| crystal | case | functional | remark | indium-115 quadrupolar coupling C_Q [MHz] |
|---|---|---|---|---|
| amorphous In-Zn-O with In:Zn = 2:1 | In atom (bonded to 6 O at 2.09 to 2.44 Å), defect-free, quenched sample 8 | LAK on r2SCAN geometries | such values missed their lab check, which had only other elements; a learned potential made the glass | 268 |
| amorphous InGaZnO_x (In/Ga/Zn molar ratio 3/1/1) | In atom (bonded to 6 O; 3.95 Å from the defect) at an O vacancy holding two H (charge 0; as two H on metals; the missing O was bonded to 1 In and 2 Ga; nearest metals Ga at 2.0 Å, Ga at 2.2 Å, In at 2.7 Å, In at 3.4 Å and In at 3.6 Å) | LAK on r2SCAN geometries | such values missed their lab check, which had only other elements; a learned potential made the glass | 162 |